Crystal	Symmetry	System	Method	Electronic density of states near the Fermi level (within about 0.4 eV) [states/eV per atom]
NiRu2	P-3m1, no. 164	Ag_Ni defect, 11.1% Ag	DFT (LDA)	1.277
Si2Sn	C2/m, no. 12	As_Sn defect (next to 1 Si and 3 Sn), 8.33% As	DFT-r2SCAN	0.141